DFT results

PET-OMat-S (machine-learned potential) gives Ge3NbPt2 (No. 6) a G_H of 42.53 GPa, an E_Hill of 113.3 GPa, a Voigt-Reuss-Hill Poisson ratio ν_VRH of 0.332, a polycrystalline P-wave velocity of 3.897 km/s, a polycrystalline transverse sound velocity of 1.955 km/s and a Debye temperature from elastic wave velocities of 251.8 K.